- boron sulfide (B2S3) (space group No. 14): r2SCAN+rVV10 density 1.99 g/cm^3, signed distance to the hull of all other phases (positive above) -15 meV atom⁻¹, cohesion energy 4.85 eV/atom [observed: density = 1.95 g/cm³ (monoclinic, directly measured density); B2S3 (phase not stated): cohesive energy = 4.4 eV per atom (heats of formation)]
- CrIr3 (space group No. 221): DFT (r2SCAN) formation energy -0.25 eV/atom
- Ba12V4O19 (space group No. 12): DFT (r2SCAN) shear modulus 36 GPa, Young's modulus E 92 GPa
- Y4TaN5 (space group No. 79): r2SCAN+rVV10 shear modulus 133 GPa, Young's modulus E 317 GPa
- Ag2SiSe3 (space group No. 36): DFT (r2SCAN) bulk elastic modulus 48 GPa
- BaCu5P3 (space group No. 63): DFT (r2SCAN) mean atomic volume 15.6 Å^3/atom
- D019 Mn3Ga (space group P63/mmc): DFT (r2SCAN) crystal elongation from the Wulff construction 1.11, degree of flatness of the equilibrium particle shape 1, area fraction of the dominant facet family in the Wulff shape 42 %, area-weighted mean surface energy from the Wulff construction 1.40 J/m2, formation energy E_f of 5 nm NPs 0.010 eV/atom, sphericity of the Wulff shape 0.93
- Cu4HfTe4 (space group No. 121): r2SCAN+rVV10 shear modulus 29 GPa, Young's modulus E 76 GPa
- IrSbS (space group Pca21): hybrid DFT (HSE06) computed band-gap energy 1.81 eV
- TiNbSbO6 (space group P21/c): DFT (r2SCAN) bulk elastic modulus 114 GPa
- Ca2NiTeO6 (space group No. 14): hybrid DFT (HSE06) computed smallest direct gap 4.15 eV
- Cd4ZnS5 (space group R3m), Ag on Cd's site: the study of a defect (r2SCAN, along one configuration coordinate) defect emission linewidth (FWHM) at T = 300 K 0.29 eV, defect Huang-Rhys factor S 8.4